Simulation summary

Within r²SCAN+rVV10, Pm-3m Ti3InN(100) on F-43m AgI(100) (remark: this method failed a lab check: work of separation) is found to have a work of separation of 1.40 J/m².
a-Al2O3 covered by PtRu was studied in r²SCAN with HSE06 band edges (remark: a learned potential made the glass; doubtful), where its hole barrier equals 3.473 eV.
Within r²SCAN+rVV10, the VRh3(110) [Pm-3m]/HfSiO4(101) [I41/amd] interface is found to have a shortest distance across of 1.97 Å and an interface dipole of 1.07 eV.
BP(110) [F-43m] grown on Sr2B2O5(001) [P21/c] was studied in r²SCAN+rVV10 with HSE06 band edges, where its valence offset (film less substrate) equals 2.43 eV and its conduction offset (film less substrate) equals -1.79 eV.
Within r2SCAN, Nb3Au2 on 3C-SiC(001) is found to have an interface energy of 2.10 J/m².
Within r²SCAN with HSE06 band edges, the PtSn4–InAs(110) interface (remark: this method failed its lab check) is found to have an electron barrier of -0.31 eV and a hole barrier of 0.56 eV.
the Ti5Te4(110) [I4/m]/SnNb2O6(100) [C2/c] interface was studied in r²SCAN+rVV10 (remark: this method failed a lab check: work of separation), where its work of separation equals 0.33 J/m².
the BeTe(111)B [F-43m]/BaSi2O5(100) [Pnma] interface was studied in r²SCAN+rVV10, where its work of separation equals 0.91 J/m², its shortest distance across equals 1.49 Å and its interface dipole equals 3.23 eV.
Zn0.75Cd0.25S0.5Se0.5/GaAs on GaAs(110) was studied in HSE06+SOC, where its hole barrier from the first layer into the second equals -1.182 eV, its calculated first layer's gap equals 2.349 eV and its calculated second layer's gap equals 1.304 eV.
Cu(001)/Al2SiO5(001) was studied in r²SCAN+rVV10 with HSE06 band edges, where its electron barrier equals 3.60 eV.
Within r²SCAN with hybrid band edges, amorphous LaTaO4 on 4H-SiC (remark: a learned potential made the glass; this method failed a lab check: barrier for electrons) is found to have an electron barrier of 0.462 eV.
amorphous Pr0.6Mg0.4O1.3 on GaN was studied in dielectric-dependent PBE0 (remark: a learned potential made the glass; 4f levels left out), where its calculated insulator gap equals 5.046 eV.
the PrMg(110) [Pm-3m]/SrAl4O7(110) [C2/c] interface was studied in r²SCAN+rVV10, where its shortest distance across equals 2.29 Å and its interface dipole equals 1.06 eV.
Ia-3 Lu2O3(100) on I-42m Cu2ZnGeS4(001) was studied in r²SCAN+rVV10 with HSE06 band edges, where its valence offset (film less substrate) equals -1.86 eV and its conduction offset (film less substrate) equals 2.19 eV.
P-4m2 InGaAs2(112) [zincblende (110)] on Cmcm InVO4(001) was studied in r²SCAN+rVV10 with HSE06 band edges, where its valence offset (film less substrate) equals 2.73 eV and its conduction offset (film less substrate) equals -1.36 eV.
Rb2Se3(010) [Cmc21] grown on Ca2ZnN2(001) [I4/mmm] was studied in r²SCAN+rVV10 with HSE06 band edges, where its valence offset (film less substrate) equals -0.87 eV and its conduction offset (film less substrate) equals -0.92 eV.
Within r²SCAN+rVV10, the CoSn2(110) [I4/mcm]/AlGaN2(010) [Pmc21] [wurtzite (10-10)] interface (remark: this method failed a lab check: work of separation) is found to have a work of separation of 1.33 J/m².
the Ta2Si–Si(111) interface, with interfacial Ge was studied in r²SCAN with HSE06 band edges (remark: this method failed its lab check), where its electron barrier equals 0.52 eV and its hole barrier equals 0.60 eV.
the Si(110) [Fd-3m]/Bi2Sn2O7(110) [Fd-3m] interface was studied in r²SCAN+rVV10, where its work of separation equals 1.60 J/m², its shortest distance across equals 1.64 Å and its interface dipole equals 0.13 eV.
Within r2SCAN, Ba3Tl on amorphous ZrO2 (remark: a learned potential made the glass; this method failed a lab check: effective work function on HfO₂) is found to have an effective work function of 3.526 eV.
the Ta2B–InAlP2(001) interface was studied in r2SCAN, where its interface energy equals 1.07 J/m².
a-ZrO2 covered by RuSb was studied in r²SCAN with HSE06 band edges (remark: a learned potential made the glass; doubtful), where its hole barrier equals 3.097 eV.
the Sc–AlAs(110) interface was studied in r2SCAN, where its interface energy equals -1.77 J/m².
Within dielectric-dependent PBE0, GaN with an a-Si0.9Y0.1O1.67N0.19 overlayer (remark: a learned potential made the glass) is found to have a calculated insulator gap of 7.881 eV.